[PET-OMat-S (machine-learned potential)] Ta₂Cu in Fmmm: atomic volume = 16.2 Å³/atom